First-principles data

## AlCa<sub>2</sub>O<sub>3</sub>Cl (P4/nmm)
r2SCAN results
magnetic moment: 0.0 μB/atom